Compound  Space group  Case  Method  Remark  Result
CoNi3Al3(1 0 0) slab  Imm2  5.3 Å film  r2SCAN+rVV10  -  work function 4.36 eV
YPtP  P-6m2  Hf(Y), 1 in 12  HSE  -  density of states within about 0.4 eV of the Fermi level 0.278 states/eV per atom
TiTaRu2  Cmmm  -  LDA  -  density of states within about 0.4 eV of the Fermi level 1.072 states/eV per atom
TaMoSe3Te  Pmm2  neutral Te vacancy, 24-atom cell, from the pure elements  r2SCAN+rVV10  doubtful: the cells may differ in a second way, such as a distortion that only some of them made, so their differences needn't come from the stated change  formation energy 2.34 eV
Ba6Ga2O  P2_1/c  La(Ba) (site 1 of 3), 1 in 24  GGA-PBEsol  -  density of states within about 0.4 eV of the Fermi level 0.902 states/eV per atom
Au9AgIn2  P4/mmm  Pd(Au) (site 2 of 4), 1 in 18  GGA-PBEsol  doubtful  substitution energy -0.74 eV
MgCd2HgTe4  I-4  -  MACE-MPA-0+D3(BJ) (machine-learned potential)  -  formation energy -0.40 eV per atom
ZrTiSb2  P21  (100) surface, 11.0 Å film  r2SCAN+SOC  -  surface energy 1.10 J/m²
InGa4NAs4  Cm  As(Ga)× (site 4 of 4), 30-atom cell  HSE  -  computed gap between filled and empty levels 0.000 eV
Hf2TiRu4Al  Pmmm  -  r²SCAN  -  bulk modulus 217 GPa
Mg4NiAu2(10-10) slab  R-3m  6.4 Å film  HSE  doubtful: it includes the strain energy of another functional's geometry  surface energy 1.09 J/m²
BaSnF6  Fm-3m  Vac(F)×, 32-atom cell  r²SCAN  -  mean outward shift of the defect site's first shell of neighbours -0.289 Å; largest shift of a host atom 0.340 Å
K2TiS3  C2/c  Vac(S)× (3-fold site), 24-atom cell, from the pure elements  PET-OMat-S+D3(BJ) (machine-learned potential)  -  formation energy 3.04 eV
Pt7Ag4  C2/m  (001) surface, 6.7 Å film  r²SCAN  -  computed band gap 0.00 eV
Ir4Pt4CuNi5  P-1  -  r²SCAN  -  mean distance from Ni to its 12 nearest neighbours 2.644 Å
Ag4TeO5  I4/m  (001) surface, 7.8 Å film  rev-vdW-DF2  -  ionization potential 5.90 eV
ScPt2Si(1 1 0) slab  Cmcm  10.3 Å film  r²SCAN  -  work function 4.99 eV
Ta10AlZn  C2/m  -  r²SCAN  -  volume 17.5 Å³ per atom
Cd3Zn2S2Se3(11-20) slab  R3m  4.1 Å film  HSE  -  electron affinity 3.38 eV
CaPtAs  Pmc21  (110) surface, 3.9 Å film  HISS  -  computed smallest direct gap 1.191 eV
Ti5NiGa4(1 1 0) slab  P4/mmm  3.9 Å film  GGA-PBEsol  -  surface energy 1.73 J/m²
La4YAu5  P4/mmm  (101) surface, 14.4 Å film  HSE  -  computed band gap 0.00 eV
PbCGe2Si6  Cm  -  PET-MAD-S 1.6 (machine-learned potential)  -  formation energy 0.28 eV per atom
Y6C2PS3(0 1 0) slab  C2/m  11.3 Å film  r²SCAN  -  mean distance to the nearest neighbour 2.492 Å; distance between the film's outermost nuclei 9.729 Å; shortest distance between two atoms 2.327 Å